Calculated properties

PBEsol on HSE06 geometries gives the (Ti_Hf + Sr_Hf) complex in monoclinic HfO2 (space group P21/c, #14) (charge -1, spin 1/2, about C1 symmetry, nucleus: Hf with 7 O at 2.04 to 2.21 Å, 2.16 Å from the atom with the most spin) (remark: this charge is never the stable one) a net spin on the atom (in its Voronoi cell) of -0.005 electrons.